Within the study of doping limits (r²SCAN+rVV10, against HSE06's band edges), cubic gallium monoarsenide is found to have a n-type doping limit below the conduction-band bottom of -0.22 eV and a p-type doping limit above the valence-band top of -0.94 eV.

Within the study of doping limits (r²SCAN, against HSE06's band edges), stannite Cu2CdSiTe4 [I-42m, tetragonal] is found to have a n-type doping limit below the conduction-band bottom of 0.70 eV, a p-type doping limit above the valence-band top of -0.05 eV and a higher doping limit of 0.70 eV.

Li2PbGeS4 [I-42m] was studied in the study of doping limits (r²SCAN, against HSE06's band edges), where its n-type doping limit below the conduction-band bottom equals 1.14 eV.

inverse spinel dizinc stannate [Imma, orthorhombic] was studied in the study of doping limits (r²SCAN, against HSE06's band edges), where its n-type doping limit below the conduction-band bottom equals -0.63 eV, its p-type doping limit above the valence-band top equals 1.30 eV and its lower doping limit equals -0.63 eV.